When the Zr-H pair (Zr on Cu's site and interstitial H) in Cu (space group Fm-3m) (108-site supercell, 2.07 Å apart, sharing 4 host neighbours, H beside 5 Cu) is calculated with r2SCAN, the minimum H-Cu distance is 1.70 Å.